First-principles data

## Al(C$_2$H$_5$)$_2$F adsorbate on NiAl(100), Al-terminated
detailed balance with unit sticking on r2SCAN+rVV10//rev-vdW-DF2 results
remark: the same calculation in rev-vdW-DF2 missed its lab check on binding energies; some starts fell apart, so it may be short-lived
log10 of the desorption rate constant in s⁻¹ (200 °C): -6.8
log10 of the desorption rate constant in s⁻¹ (300 °C): -2.4
log10 of the desorption rate constant in s⁻¹ (400 °C): 0.6

## HN(CH$_3$)$_2$ on the (001) face of Al/Cu-terminated η2-CuAl in the b < c < a setting
detailed balance with unit sticking on rev-vdW-DF2 results
remark: this method missed its lab check on binding energies
log10 of the desorption rate constant in s⁻¹ (200 °C): 3.1
log10 of the desorption rate constant in s⁻¹ (300 °C): 5.4
log10 of the desorption rate constant in s⁻¹ (400 °C): 7.1